Calculations on a $\mathrm{Au_{Pd}}$ center in PdCoSi$_{4}$ (P4/mmm, no. 123) (sublattice concentration 1/4) with GGA-PBE (remark: doubtful: it includes the strain energy of another functional's geometry) yield a substitution energy E$_{sub}$ of 1.36 eV. With GGA-PBE, we obtain for the GeSiO$_{4}$(110) surface (I4$_{1}$md, no. 109) (film thickness 4.3 Å) a valence band maximum below the vacuum level of 8.66 eV. Calculations on GaAl2PAs2 (I-4m2) with PBE+D3(BJ) yield a harmonic mean of the directional hole effective masses of 0.226 m_e. Calculations on the SnGe$_{2}$(010) surface (Imm2, no. 44) (12.8 Å film with H-terminated surfaces) with PBE+D3 yield an E$_{vac}$ − E$_{CBM}$ of 3.98 eV.